{"compound": "silicon carbide (SiC)", "space_group": "P6_3mc", "system": "one Al atom replacing one C atom at the (0001)-plane stacking fault SF(4,1), 4H, Zhdanov indices toward the Si-face, defect charge -1, vs. its bulk cubic site on the low-energy side of the polar SF", "method": "r2SCAN (VASP)", "remark": "not checked against measurements; uncertain by about 0.005 eV from the potential step across the fault", "site energy E_site in cubic (ABC) stacking at a distance of 0.3 Å from the central plane of the fault in the anion-face direction [eV]": -0.044, "E_site at d = 2.2 Å from the fault center (cation-face side, cubic layer) [eV]": -0.138, "site energy E_site in cubic (ABC) stacking at a distance of 2.8 Å from the central plane of the fault in the anion-face direction [eV]": 0.025, "E_seg (hexagonal stacking, 4.7 Å from the fault midplane toward the cation face) [eV]": -0.070, "site energy E_site in hexagonal (ABA) stacking at a distance of 10.4 Å from the central plane of the fault in the anion-face direction [eV]": 0.079}